Sr5AgAu2 (I4/mcm); r2SCAN; states at the Fermi level per eV per atom of its element (Sr 4d) 0.61; states at the Fermi level per eV per atom of its element (Ag 4d) 0.029; states at the Fermi level per eV per atom of its element (Au 5d) 0.036
Ta2WMo8 (C2/m); r2SCAN; states at the Fermi level per eV per atom of its element (Ta 5d) 0.35; states at the Fermi level per eV per atom of its element (W 5d) 0.30; states at the Fermi level per eV per atom of its element (Mo 4d) 0.40
Zr3BS2 (C2/m); r2SCAN; states at the Fermi level per eV per atom of its element (Zr 4d) 0.42; states at the Fermi level per eV per atom of its element (B 2p) 0.063; states at the Fermi level per eV per atom of its element (S 3p) 0.045
NbS2 (P63mc); r2SCAN+rVV10; states at the Fermi level per eV per atom of its element (Nb 4d) 1.11; states at the Fermi level per eV per atom of its element (S 3p) 0.14
BaAu2SnGe (P4/nmm); r2SCAN; states at the Fermi level per eV per atom of its element (Ba 5d) 0.50; states at the Fermi level per eV per atom of its element (Au 5d) 0.12; states at the Fermi level per eV per atom of its element (Sn 5s) 0.036; states at the Fermi level per eV per atom of its element (Sn 5p) 0.68; states at the Fermi level per eV per atom of its element (Ge 4s) 0.072; states at the Fermi level per eV per atom of its element (Ge 4p) 0.47
Sc5Ir4Pd (P4/mmm); r2SCAN; states at the Fermi level per eV per atom of its element (Sc 3d) 0.22; states at the Fermi level per eV per atom of its element (Ir 5d) 0.14; states at the Fermi level per eV per atom of its element (Pd 4d) 0.16
ScMg5Pd6 (P2/m); r2SCAN; states at the Fermi level per eV per atom of its element (Sc 3d) 0.77; states at the Fermi level per eV per atom of its element (Pd 4d) 0.19
SrNi2Fe2O7 (I4/mmm); r2SCAN+U; states at the Fermi level per eV per atom of its element (Sr 4d) 0.016; states at the Fermi level per eV per atom of its element (Ni 3d) 0.18; states at the Fermi level per eV per atom of its element (Fe 3d) 0.14; states at the Fermi level per eV per atom of its element (O 2p) 0.22
MgZn2Sb2 (P-3m1); r2SCAN; states at the Fermi level per eV per atom of its element (Zn 3d) 0.005; states at the Fermi level per eV per atom of its element (Sb 5s) 0.010; states at the Fermi level per eV per atom of its element (Sb 5p) 0.17
MgNbNiIr (F-43m); r2SCAN; states at the Fermi level per eV per atom of its element (Nb 4d) 0.086; states at the Fermi level per eV per atom of its element (Ni 3d) 0.13; states at the Fermi level per eV per atom of its element (Ir 5d) 0.052
MnTiTe3 (R-3); r2SCAN+rVV10; states at the Fermi level per eV per atom of its element (Mn 3d) 0.041; states at the Fermi level per eV per atom of its element (Ti 3d) 0.32; states at the Fermi level per eV per atom of its element (Te 5s) 0.001; states at the Fermi level per eV per atom of its element (Te 5p) 0.026
SrFe2B6 (Immm); r2SCAN; states at the Fermi level per eV per atom of its element (Sr 4d) 0.13; states at the Fermi level per eV per atom of its element (Fe 3d) 0.54; states at the Fermi level per eV per atom of its element (B 2p) 0.11